Calculated properties

At the HSE06 level, trigonal KCaPmBr6 in P-31c, no. 163 (remark: 4f levels left out) shows a calculated band gap of 5.48 eV.

According to r2SCAN+rVV10, orthorhombic CsCeFeSe3 in Cmcm, no. 63 has a calculated band gap of 0.00 eV.

At the HSE06 level, trigonal IrSeCl in P3m1, no. 156 shows a calculated band gap of 2.56 eV.

At the r2SCAN level, orthorhombic MoCrB in Pnma, no. 62 shows a calculated band gap of 0.00 eV.

At the r2SCAN level, tetragonal Ba2MgCu2 in P4/mbm, no. 127 shows a calculated band gap of 0.00 eV.

At the r2SCAN level, Ni3Te4Se2 in C2/m shows a calculated band gap of 0.00 eV.

According to r2SCAN, monoclinic CsCeO(AsO4) in C2/c, no. 15 has a calculated band gap of 2.18 eV.

At the HSE06 level, monoclinic LiMn(CO3)(SO4) in P21, no. 4 shows a calculated band gap of 3.43 eV.

According to HSE06, Tl3ScPu3S8 in R-3m has a calculated band gap of 0.00 eV.

At the r2SCAN+rVV10 level, monoclinic C12H15ClO3 in P21, no. 4 shows a calculated band gap of 4.18 eV.

At the HSE06 level, tetragonal Na2MgSiSe4 in I-4, no. 82 shows a calculated band gap of 3.54 eV.

According to HSE06, orthorhombic Tl2ScIO8 in Cmmm, no. 65 has a calculated band gap of 1.67 eV.

According to HSE06, cubic NbCo4Au in F-43m, no. 216 has a calculated band gap of 0.00 eV.

At the HSE06 level, γ-CoV2O6 in P-1 shows a calculated band gap of 2.66 eV.

At the r2SCAN+rVV10 level, cubic CaLa3As4 in Pm-3m, no. 221 shows a calculated band gap of 0.00 eV.

According to HSE06, Cs4Cu2BiAs in Amm2 has a calculated band gap of 1.61 eV.